Simulation summary

HSE gives the Li(Zn)–F(O) center in InGaZnO₄ in P2/m (with its cations ordered, in its lowest form at each charge) (remark: the supercell may bias an open shell's anisotropy; a charge isn't stable at this strain; not checked against measurements) a Fermi level above E_V at which the stable charge state changes between +1 and 0, with -2% biaxial strain in the (001) plane of 0.234 eV.
HSE gives the Oᵢ–Si(Ga) center in monoclinic Ga₂O₃ (in its lowest form at each charge) (remark: it may have changed its form; not checked against measurements) a Fermi level above E_V at which the stable charge state changes between +1 and -1, with -2% biaxial strain in the (001) plane of 2.929 eV.